First-principles data

clean (10$\bar{1}$0)-oriented β-Si$_3$N$_4$ surface, etch step Cl2(g) → Cl (on 1 N) + Cl (on 1 Si), with the surface's N-Si parted (Cl2 breaking its Cl-Cl bond), in-plane cell area of 1.32 nm²; HSE06-D3(BJ)//r2SCAN+rVV10; calculated gap of the thin slab with its surface states (before the step) 2.73 eV; highest occupied level of the slab (before the step, relative to vacuum) -5.69 eV; lowest unoccupied level of the slab (before the step, relative to vacuum) -2.96 eV; calculated gap of the thin slab with its surface states (with the products adsorbed) 2.92 eV